Simulation summary

- HfSnS3Se [Pm]: rev-vdW-DF2 shear modulus (Hill average) 18.43 GPa, Young's modulus (Hill average) 46.53 GPa, Poisson's ratio (Hill average) 0.262
- Hg6TeS5 [P31m]: LDA shear modulus (Hill average) 12.22 GPa, Young's modulus (Hill average) 34.52 GPa, elastic constant C11 82.73 GPa, elastic constant C33 94.38 GPa, elastic constant C44 10.84 GPa, Poisson's ratio (Hill average) 0.413
- Ba4Hf3O10 [#139]: MACE-MPA-0 (machine-learned potential) shear modulus (Hill average) 74.95 GPa, Young's modulus (Hill average) 189.7 GPa, elastic constant C11 257.2 GPa, elastic constant C12 73.03 GPa, elastic constant C13 78.66 GPa, elastic constant C33 239.7 GPa
- Mn2GeI6 [#12]: rVV10 shear modulus (Hill average) 10.06 GPa, Young's modulus (Hill average) 25.94 GPa, largest spin moment on one atom 4.521 μB, Poisson's ratio (Hill average) 0.289
- ZrNi2Ge3 [#139]: PET-OMat-S (machine-learned potential) shear modulus (Hill average) 60.13 GPa, Young's modulus (Hill average) 156.2 GPa, elastic constant C11 204.4 GPa, elastic constant C12 67.93 GPa, elastic constant C13 99.42 GPa, elastic constant C33 235.0 GPa
- HfPtSi [P-62m]: SevenNet-l3i5 (machine-learned potential) shear modulus (Hill average) 59.05 GPa, Young's modulus (Hill average) 160.5 GPa, elastic constant C11 267.6 GPa, elastic constant C12 154.2 GPa, elastic constant C13 152.7 GPa, elastic constant C33 252.1 GPa
- ordered In0.5Al0.5Te [#140]: PET-OMAD-S (machine-learned potential) shear modulus (Hill average) 16.41 GPa, Young's modulus (Hill average) 40.78 GPa, elastic constant C11 39.97 GPa, elastic constant C12 13.51 GPa, elastic constant C13 18.02 GPa, elastic constant C33 66.92 GPa
- TiRu7 [#225]: PET-OMat-S (machine-learned potential) shear modulus (Hill average) 126.2 GPa, Young's modulus (Hill average) 325.7 GPa, elastic constant C11 367.0 GPa, elastic constant C12 206.1 GPa, elastic constant C44 170.6 GPa, Poisson's ratio (Hill average) 0.291
- MgIn2Te4 [Ama2]: PBEsol shear modulus (Hill average) 12.72 GPa, Young's modulus (Hill average) 32.49 GPa, Poisson's ratio (Hill average) 0.277, longitudinal speed of sound in a polycrystal 2.805 km/s, transverse speed of sound in a polycrystal 1.558 km/s
- Y4P3Bi [#221]: vdW-DF2 shear modulus (Hill average) 48.39 GPa, Young's modulus (Hill average) 118.0 GPa, elastic constant C11 158.3 GPa, elastic constant C12 25.93 GPa, elastic constant C44 39.17 GPa, Poisson's ratio (Hill average) 0.219
- BeZn4S3Se2 [#160]: MACE-MPA-0 (machine-learned potential) shear modulus (Hill average) 30.32 GPa, Young's modulus (Hill average) 78.94 GPa, elastic constant C11 109.9 GPa, elastic constant C12 47.07 GPa, elastic constant C13 36.80 GPa, elastic constant C33 137.2 GPa
- Nb4MgC2As [#187]: PET-OMAD-S (machine-learned potential) shear modulus (Hill average) 82.92 GPa, Young's modulus (Hill average) 206.8 GPa, elastic constant C11 254.4 GPa, elastic constant C12 72.24 GPa, elastic constant C13 90.91 GPa, elastic constant C33 211.7 GPa